Compound & Symmetry & Case & Functional & Remark & Result \\
\hline
diamond-cubic Ge & Fd-3m & vacancy of Ge next to interstitial O, net spin 0 μB at charge 0 and 1 μB at charge -1 & DFT-HSE06 & - & configuration-coordinate difference ΔQ between the q = 0 and q = -1 equilibrium geometries 2.83 amu^½ Å; max. atomic displacement, 0/-1 0.13 angstrom \\
amorphous InGaZnO4 with 6.9 OH per nm² & - & band of the symmetric C-H stretch of CH3 bonded to C (2 modes per cell) at the reacting site before the step O-SiH2(NEt2)* + H2O → O-SiH2(OH)* + HNEt2 (earlier: SiH2(NEt2)2 binds at O-H and loses NEt2 as HNEt2), 1.2 nm² cell & DFT-PBEsol & such values missed their lab check in r2SCAN+rVV10; one small patch, and a learned potential made the glass & mean harmonic wavenumber weighted by IR intensity 2951 cm^-1 \\
rutile (titanium dioxide) & - & chromium dopant on a titanium site (CrTi), q = +2 & DFT-r2SCAN & such values missed their lab check & initial-state O 1s core-level binding-energy shift relative to the perfect crystal (single atom 1.7 Å from the defect center, lower value of the 2 inequivalent sites at that distance) 1.30 eV; mean O 1s BE shift vs. defect-free bulk in the initial-state approximation (2 atoms 1.7 Å from the defect centre, higher-valued of 2 groups at this distance) 1.42 eV; ΔE$_{B}$(O 1s) relative to the perfect crystal (initial state, mean of 2 atoms 2.0 Å from the defect centre) 0.27 eV; O 1s initial-state CLS (binding-energy scale, perfect-crystal reference) of one atom at a distance of 2.2 Å from the defect centre 0.04 eV; O 1s initial-state CLS (binding-energy scale, perfect-crystal reference) of one atom at a distance of 3.3 Å from the defect centre -0.04 eV; ΔE$_{B}$(O 1s) relative to the perfect crystal (initial state, mean of 3 atoms 3.4 Å from the defect centre) 0.02 eV \\
wurtzite AlN & P63mc & Ni on Al's site, charge +1, spin 1, about C3v symmetry, nucleus: Ni with 4 N at 1.89 to 1.93 Å, part of the defect and with the most spin & DD-PBE0 on HSE06 geometries & transition-metal guests' couplings missed their lab check; may be spin-contaminated; the orbital term is left out, and may be large & ⁶¹Ni anisotropic hyperfine interaction constant b (A$_{∥}$ = a + 2b) 27.6 MHz \\
Ni diffusion in bulk hcp Ru & - & - & RPBE & the same calculation in r2SCAN missed its lab check & Q = E$_{f}$ + E$_{m}$ (E$_{f}$ = 0 if no defect must form) 4.52 eV \\
trimolybdenum silicide & Pm$\bar{3}$n & Cr$_{3}$Si-type, (011)[100] shear, other stress components relaxed & DFT-r2SCAN & past the first instability in r2SCAN & shortest Mo–Si bond length at peak stress among bonds present in the unstrained crystal 2.52 angstrom; maximum Mo–Si bond length at peak stress (bonds as defined in the unstrained crystal) 3.04 angstrom; shortest Mo–Mo bond length at peak stress among bonds present in the unstrained crystal 2.48 angstrom; length of the longest original Mo–Mo bond at the stress maximum 2.52 angstrom \\
rhombohedral perovskite lanthanum aluminate & - & titanium dopant on an aluminum site (TiAl) & DFT-HSE06 & this method missed its lab check on levels & spectral width of the emission at T = 300 K (h⁺ capture, initial q = 0) 0.71 eV \\
H_i defect in amorphous In-Ga-Sn oxide, cation ratio In:Ga:Sn = 4:1:1 & - & averaged over samples & DFT-HSE06 & a learned potential made the glass; not checked against measurements; the RPA puts such levels lower in energy & E$_{CBM}$ − ε(+1/-1) for the lowest-energy site at each q (hydride only at q = -1) -1.33 eV \\
β-Si$_{3}$N$_{4}$(0001) (NH$_{2}$: 6.0 nm⁻², NH: 6.0 nm⁻²) & - & band of the bend of NH bonded to Mo and Si (mixed with the Mo-N stretch of N bonded to C and Mo; one mode per cell) at the reacting site after the step N-H* + Mo(NtBu)2(NMe2)2 → N-Mo(NtBu)2(NMe2)* + HNMe2, A$_{cell}$ = 1.5 nm² & r2SCAN+rVV10 & such values missed their lab check in r2SCAN+rVV10; the product may have lower forms & band position (harmonic approximation) 1128 cm^-1 \\
a single Ru adatom on two layers of pseudomorphic Ti on Ta(110) & - & - & r2SCAN+rVV10 & not checked against measurements; the added element's arrangement is assumed & ΔE$_{hop}$, easy direction 0.373 eV \\
amorphous In-Ga-Zn oxide (In:Ga:Zn = 2:1:1) & - & In atom (bonded to 6 O; 3.56 Å from the defect) at an O vacancy (charge +2; the missing O was bonded to 3 In and 1 Ga; nearest metals In at 2.2 Å, In at 2.3 Å, Ga at 2.4 Å, In at 2.5 Å and In at 3.3 Å) & LAK on r2SCAN geometries & such values missed their lab check, which had only other elements; a learned potential made the glass; the sign means little, as η is near 1 & quadrupole coupling constant C_Q of ¹¹⁵In 222 MHz \\
clean GaAs(110) & - & reaction ZnEt2 → ZnEt* + Et* (dissociative adsorption), lateral cell area of 1.35 nm² & RPBE//r2SCAN+rVV10 & not checked against measurements & pre-reaction adsorption energy, negative when bound 0.56 eV; reaction energy relative to the separated reactants -0.34 eV \\